DFT results

formula & symmetry & system & functional & remark & result \\
\hline
AgBa₄ & #221 & - & SG4 & without LO-TO splitting & highest optical phonon frequency at Γ 111 cm-1 \\
AgLuS₃Sr & #63 & - & HSE06 & - & electron effective mass 0.60 mₑ \\
Ga2Al2BP5 & R3m & - & optB88-vdW & - & hole conductivity effective mass (directional harmonic mean) 0.270 mₑ \\
ordered Sc₀.₅In₀.₅N & #160 & -0.5% equibiaxial strain in (0001) & r2SCAN & - & a-axis length 3.489 angstrom; c lattice constant 17.05 angstrom; crystallographic density D_x 5.206 g/cm³; mean NN distance 2.115 angstrom; minimum first-shell distance around In 2.159 angstrom; longest In–X distance (X = first-shell neighbor) 2.174 angstrom \\